Cs2Ga3 in Fmmm, neutral F interstitial, 30-atom cell, Cs-rich by HSE (remark: doubtful: it includes the strain energy of another functional's geometry) → defect formation energy -3.98 eV
GeSi₂C₂Sn in P6₃mc, neutral tin-on-silicon antisite defect (3-fold site), 36-atom simulation cell by r2SCAN+SOC → density of states within about 0.4 eV of the Fermi level 0.121 states/eV per atom
Cd₄ZnSeTe₄(112̄0) surface in R3m, 8.9 Å thick film by HSE → calculated band gap 2.20 eV
Cr₄Ni intermetallic in Fmmm, (010) surface plane, 7.7 Å thick film by GGA-PBEsol → work function 4.91 eV
molybdenum vanadium selenide (MoVSe₄) in Pmma, neutral molybdenum vacancy, 24-site supercell, all Δμ = 0 relative to the elemental phases by rVV10 → defect formation energy 3.23 eV
Sn₃Sb₂As(100) surface in I4/mmm, 8.5 Å thick film by HSE → work function 4.92 eV
Nb2Co3Cu in Ama2, (010) surface, 8.2 Å film by HSE → calculated band gap 0.00 eV
Mg₄Zn₃ intermetallic in R3̄ by DFT-LDA → density of states within about 0.4 eV of the Fermi level 0.317 states/eV per atom
titanium tantalum aluminum carbide (TiTa₅Al₂C₄) in P3m1, aluminum-site gallium (next to 6 Al and 6 Ta), on 1 of 8 sublattice sites by r²SCAN → lattice constant a 3.099 Å, lattice constant c 18.96 Å, mean distance from the doped site to its 12 nearest neighbours 2.971 Å, change in volume per atom -0.075 %
Sc8Bi3AsTe4 in R-3m, neutral Bi vacancy, 32-atom cell, from the pure elements by WC (remark: doubtful: it includes the strain energy of another functional's geometry) → defect formation energy 2.95 eV
Sr₂In intermetallic in P31m, indium-site mercury (6-fold site), on 1 of 9 sublattice sites by HSE (remark: doubtful: it relaxed to a cell whose proportions differ from the given one's by over 8%) → substitution energy 0.10 eV
ruthenium iridium oxide (Ru₂IrO₆) in P3̄m1 by GGA-PBEsol → lowest optical phonon at the zone centre (negative if imaginary) 158.1 cm⁻¹
BaAu₄In₆ intermetallic in P6̄m2 by r²SCAN → lattice constant a 8.161 Å, lattice constant c 4.481 Å
NbW₃S₃Se₅ in Cm, neutral selenium vacancy (site 5 of 5), 24-site supercell, all Δμ = 0 relative to the elemental phases by rMS-RPBEl (remark: doubtful: it includes the strain energy of another functional's geometry) → defect formation energy 2.28 eV
aluminum indium selenide (AlIn₂Se₃) in P1 by MACE-MPA-0+D3(BJ) (machine-learned potential) → energy of formation -0.56 eV per atom
In₂AlAsSb₂(100) surface in I4̄m2, 6.6 Å thick film by PBEsol+D3(BJ) → electron affinity 4.50 eV
Mg6SiO8 in Fm-3m by PBE0 → calculated widest gap near the Fermi level 7.593 eV, calculated gap between filled and empty levels 7.593 eV
zirconium tin platinum selenide (ZrSn₂PtSe₈) in C2, sheet, layer count 1 by BEEF-vdW → ionization potential 6.07 eV
Y₃Pd₂Al intermetallic in P4/mmm, (110) surface plane, 4.9 Å thick film by GGA-PBEsol → density of states within about 0.2 eV of the Fermi level 0.698 states/eV per atom
Pd6Au5In in Immm, (001) surface, 18.7 Å film by r2SCAN+SOC (remark: doubtful) → density of states within about 0.2 eV of the Fermi level 0.432 states/eV per atom
platinum copper germanide (Pt₂Cu₅Ge) in Pbam by GGA-PBEsol → elastic Debye temperature 291.9 K
TaNbAsP in Cc, arsenic-site germanium (site 1 of 2), on 1 of 8 sublattice sites by r2SCAN+SOC (remark: doubtful: it includes the strain energy of another functional's geometry) → substitution energy 1.13 eV
GaAl4N5 in Immm by HSE → energy of formation -1.09 eV per atom
Ti5Pt3Ni2Ge5 in C2, Ga substituting for Ge (site 1 of 3), 1 in 10 by r2SCAN+SOC (remark: doubtful: it includes the strain energy of another functional's geometry) → substitution energy 0.65 eV
Zr₂Ta₃Ir intermetallic in P6₃/mmc by r²SCAN → lattice constant a 5.566 Å, lattice constant c 8.644 Å, density 13.14 g/cm³, mean distance to the nearest neighbour 2.838 Å, shortest distance between two atoms 2.704 Å
Mg2Ga in P-62m by GGA-PBEsol → density of states within about 0.4 eV of the Fermi level 0.337 states/eV per atom
CsRbNa₂Zn₂S₄ in C2 by GGA-PBEsol → energy of formation -1.03 eV per atom
Y₃Zn₂Ga intermetallic, (110) film, thickness of about 8 Å, with substitution of the outermost Ga by Al by DFT-LDA → density of states within about 0.2 eV of the Fermi level 0.802 states/eV per atom
Hf₄CN₂ in I4̄m2, nitrogen-site boron (site 1 of 2), on 1 of 10 sublattice sites by MACE-MPA-0 (machine-learned potential) → substitution energy 2.66 eV
La₂Rh₂Pd intermetallic, (100) film, ≈9-Å-thick layer with the outermost La substituted by Lu, indices in the ordered crystal's lattice basis by PBEsol+U → work function 3.85 eV
strontium nickel tin arsenide (Sr₂Ni₄SnAs₃) in P4̄m2, tin-site gallium, on 1 of 4 sublattice sites by HSE → substitution energy -0.40 eV
Sc₅Co₂Au intermetallic in Fmmm, gold-site lithium, on 1 of 4 sublattice sites by r²SCAN → substitution energy 2.64 eV